DFT results

crystal & case & theory & remark & result \\
\hline
Sc-doped, O-deficient tetragonal ZrO$_{2}$ (P42/nmc) with Sc on 6.25% of cation sites and compensating vacancies on 1.56% of O sites & epitaxially strained to the (111) plane of the polar phase at +3% biaxial strain, in its own lowest-energy orientation, single Zr$_{30}$Sc$_{2}$O$_{63}$ SQS & r²SCAN+rVV10 & the tetragonal cell is distorted, and is tetragonal only on average & mean net Bader charge of Sc 2.11 e; mean net Bader charge of Zr 2.69 e; mean net Bader charge of O -1.35 e \\
wurtzite-type AlN with scandium on 50% of the cation sites, segregated to every second (0001) plane & relaxed lattice, Al$_{24}$Sc$_{24}$N$_{48}$ simulation cell & r²SCAN+rVV10 & - & mean net Bader charge of Sc 1.87 e; mean net Bader charge of Al 2.48 e; mean net Bader charge of N -2.17 e \\
polar Pca2₁ Hf$_{0.5}$Zr$_{0.5}$O$_{2}$ containing Sc on 12.5% of cation sites together with compensating O-site vacancies on 3.12% of O sites & (111) film, equibiaxial strain -2%, one SQS realization, cell contents Hf$_{14}$Zr$_{14}$Sc$_{4}$O$_{62}$ & r²SCAN+rVV10 & the polar phase is strongly distorted & mean net Bader charge of Sc 2.12 e; mean net Bader charge of Hf 2.72 e; mean net Bader charge of Zr 2.68 e; mean net Bader charge of O -1.36 e \\
polar Pca2₁ Hf$_{0.5}$Zr$_{0.5}$O$_{2}$ containing Sc on 6.25% of cation sites together with compensating O-site vacancies on 1.56% of O sites & epitaxially strained to the (001) plane of the polar phase at -3% biaxial strain, in its own lowest-energy orientation, single Hf$_{15}$Zr$_{15}$Sc$_{2}$O$_{63}$ SQS & r²SCAN+rVV10 & - & mean net Bader charge of Sc 2.11 e; mean net Bader charge of Hf 2.72 e; mean net Bader charge of Zr 2.68 e; mean net Bader charge of O -1.35 e \\